Calculated properties

At the PBE level, the orthorhombic bismuth gold oxide BiAuO$_3$(010) surface in Ama2 (19.8 Å thick film) shows a VBM depth below vacuum of 5.36 eV.

At the PBE+D3(BJ) level, an atomically thin sheet of 3R-tungsten disulfide (N = 4 layers) (remark: doubtful) shows an E$_{vac}$ − E$_{CBM}$ of 3.91 eV.

At the PBE level, Na3As-type rubidium arsenide shows a ΔE$_f$ of -0.27 eV atom⁻¹.

According to PBE+D3(BJ), monoclinic Sn$_4$SSe$_7$ in Pm has a calculated min. direct gap of 0.565 eV.

According to PBEsol, tetragonal magnesium cadmium telluride MgCdTe$_2$ in I-42d has a volume per atom of 33.8 Å^3/atom.

At the LDA level, SrPtGe3 in I4mm shows a density of states within about 0.2 eV of the Fermi energy of 0.320 states/eV per atom.

At the HSE06@PBE level, an atomically thin sheet of Mg$_4$I$_3$Br$_5$ shows a VBM depth below vacuum of 6.91 eV.

According to PBEsol, the orthorhombic TaNbAsP(010) surface in Imm2 (8.5 Å thick film) has a vacuum work function of 4.68 eV.

According to MACE-MPA-0 (machine-learned potential), Cl at the N position in rock-salt thorium mononitride (1/16 substitution) has a substitution energy E$_{sub}$ of 1.66 eV.

According to AM05, a neutral Si vacancy in diamond cubic Si in Fd-3m (32-atom cell, from the pure elements) (remark: doubtful: it includes the strain energy of another functional's geometry) has a formation enthalpy of 3.92 eV. Experimentally, Si (Fd-3m) has a vacancy formation energy of 4 eV (high-purity bulk, annealed in hydrogen).

According to HSE06@PBE, Zr at the Y position (8-fold site) in orthorhombic yttrium tantalum oxide Y$_3$TaO$_7$ in Cmcm (16.7% Zr doping) has a calculated largest energy gap near the Fermi level of 3.550 eV, a calculated ε(lowest unoccupied) − ε(highest occupied) of 1.110 eV, a total magnetization of the cell of 0.999 Bohr magnetons and a maximum spin magnetic moment on a single atom of 0.492 Bohr magnetons.

According to PBE, In at the Au position (6-fold site) in rhombohedral Cs-Au-Sn compound Cs$_4$Au$_7$Sn$_2$ in R-3m (1/14 substitution) (remark: doubtful: it includes the strain energy of another functional's geometry) has a substitution energy E$_{sub}$ of 0.33 eV.

At the HSE06 level, the rhombohedral Pb$_2$STe(11-20) surface in R-3m (8.7 Å thick film) shows a calculated E$_{gap}$ of 1.64 eV.

According to PBE, the hexagonal cobalt germanide Co$_3$Ge$_2$(11-20) surface in P-6m2 (5.9 Å thick film) has a density of states within about 0.2 eV of the Fermi energy of 1.085 states/eV per atom, a spin polarization near the Fermi level of -49.25 % and a maximum spin magnetic moment on a single atom of 1.130 Bohr magnetons.

According to PBEsol, Zr at the Lu position in hexagonal LuH$_3$O$_3$ in P6$_3$ (1/4 substitution) has a lattice constant a of 6.143 Å, a c-axis length of 3.401 Å, a ⟨d$_{NN}$⟩ (dopant site, 15-fold coordination) of 2.464 Å and a lattice volume change on a per-atom basis of -0.761 %.

According to PBEsol, a neutral O vacancy in α-quartz SiO2 in P3121 (27-atom cell, O-rich) has a formation enthalpy of 5.42 eV.

At the TPSS level, a (0001) slab of akimotoite (magnesium metasilicate) in R-3 (4.6 Å thick film) shows a calculated E$_{gap}$ of 3.41 eV. Experiment gives bulk MgSiO3 (enstatite, Pbca) a band gap of 8.8 eV (300 K, normal-incidence specular reflectance).

According to PBEsol, P at the C position (next to 3 Mo and 3 W) in hexagonal tungsten molybdenum carbide W$_2$MoC$_3$ in P-6m2 (16.7% P doping) has a density of states within about 0.4 eV of the Fermi energy of 0.225 states/eV per atom.

At the PBE+D3(BJ) level, an atomically thin sheet of hexagonal SnSSe in P6$_3$mc (1 monolayer) (remark: doubtful) shows an E$_{vac}$ − E$_{CBM}$ of 5.38 eV.

According to r2SCAN, a neutral Ga vacancy (site 2 of 2) in monoclinic scandium gallium aluminum nitride Sc$_3$Ga$_2$AlN$_6$ in Cm (36-atom supercell) has an average outward movement of the atoms coordinating the defect site of 0.284 Å and a largest displacement of a host atom of 0.335 Å.

At the MACE-MPA-0 (machine-learned potential) level, MnCoSeTe in P3m1 shows a ΔE$_f$ of -0.16 eV atom⁻¹.

According to RPBE, Zn at the Al position in rhombohedral magnesium indium aluminum oxide MgInAlO$_4$ in R3m (1/4 substitution) (remark: doubtful: a missing or small moment may come from starting with too little spin, or none) has a total magnetization of the cell of 0.000 Bohr magnetons and a maximum spin magnetic moment on a single atom of 0.000 Bohr magnetons.

According to WC, P substituting for S in NaCrS2 in R-3m (under -3% of biaxial strain in the (0001) plane, 1 in 14) has a total magnetization of the cell of 20 Bohr magnetons and a maximum spin magnetic moment on a single atom of 2.956 Bohr magnetons.

According to PBE, a neutral Ca vacancy in CaSrF4 in R-3m (24-atom cell) has a calculated largest energy gap near the Fermi level of 7.235 eV and a calculated ε(lowest unoccupied) − ε(highest occupied) of 0.000 eV.